Calculated properties

BiSbS3, sheet, +0.8% biaxial strain in its plane by BLYP → valence band maximum below the vacuum level 6.00 eV
GeSb2Te4, sheet, +0.5% uniaxial strain in its plane, at right angles to a shortest lattice vector by r2SCAN (remark: doubtful) → valence band maximum below the vacuum level 4.67 eV
HfSe2, sheet, -1% biaxial strain in its plane by PBE → valence band maximum below the vacuum level 6.45 eV
As2Se3, 2D form by HSE06@PBE → valence band maximum below the vacuum level 5.61 eV